Simulation summary

Formula & Case & Functional & Remark & log10 of the forward rate per second at 125 °C & log10 of the forward rate per second at 400 °C & Common logarithm of the reverse rate per second at 125 °C & Common logarithm of the reverse rate per second at 400 °C \\
\hline
Si dangling bond (three C back bonds) near the interface of SiO$_{2}$ with the polar faces of 4H-SiC & 0.8 Å into the 4H-SiC from interface 1, the Si face, (0001), of 4H-SiC against SiO2, total charge 0, reaction: Si-F → bare Si + F in a nearby bond & HSE06 + transition-state theory with a kT/h prefactor & one path at one site in one model; the bonds that change differ from those named; not checked against measurements & -11.5 & -1.3 & 8.9 & 10.8 \\